DFT results

DD-PBE0 on HSE06 geometries gives a vacancy of Ti in rutile TiO2 (P42/mnm) (charge -1, spin 1/2, about C1 symmetry) (remark: this charge is never the stable one; the state is in doubt) a total spin-up minus spin-down population of the O atoms of 1.00 electrons and a total spin-up minus spin-down population of the Ti atoms of 0.00 electrons.
HSE predicts that a vacancy of O next to a vacancy of O in alpha-quartz SiO2 (P3221) (charge +1, spin 1/2, about C1 symmetry) (remark: this charge is never the stable one) has a total spin-up minus spin-down population of the O atoms of 0.22 electrons and a total spin-up minus spin-down population of the Si atoms of 0.78 electrons.